At the optB86b-vdW level, Cu2GeTe3 (space group Cm) shows an average DOS within approximately ±0.4 eV of the Fermi level of 0.240 states/eV per atom.

At the DFT-PBEsol level, the Ti2V3C4(001) surface (space group C2/m) (12.7 Å thick film) shows a work function Φ of 3.1 eV.

According to DFT-r2SCAN, KTlTe2 (space group I4/mcm) (remark: doubtful: the gap is so narrow that the bands may be inverted) has a conduction-band effective mass of 0.20 m₀.

According to DFT-r2SCAN, a Cu-on-Cd substitution (site 2 of 2) in CdHgZnTe3 (space group P3m1) (site fraction 1/8) has an a-axis lattice constant of 4.506 Å, a lattice parameter c of 22.19 Å, an average of the 4 shortest interatomic distances from the doping site of 2.595 Å and a per-atom volume change ΔV/V0 of -1.579 %.

At the DFT-r2SCAN level, a neutral Zn vacancy in RuNi6Zn (space group P4/mmm) (32-atom cell, from the pure elements) (remark: doubtful: the cells may be in different spin or electronic states, so their differences needn't come from the stated change) shows a ΔEf of 0.5 eV.

At the PET-OMat-S (machine-learned potential) level, TaNb2C2 (space group R-3m) shows a modulus of rigidity (Hill average) of 118.8 GPa, a polycrystalline Young's modulus (Hill) of 306.4 GPa, an elastic tensor component C11 of 436.7 GPa, an elastic tensor component C12 of 124.0 GPa, an elastic tensor component C13 of 161.9 GPa and an elastic tensor component C33 of 416.9 GPa.

According to mBEEF, the Sc2Au3In(10-10) surface (space group P-3m1) (4.1 Å thick film) has a work function Φ of 3.9 eV.

At the mBEEF level, the neutral Si vacancy (site 1 of 3) in Si9C (space group I-4) (supercell size: 30 atoms, chemical potential limit: Si-rich) (remark: doubtful: it includes the strain energy of another functional's geometry) shows a ΔEf of 4.0 eV.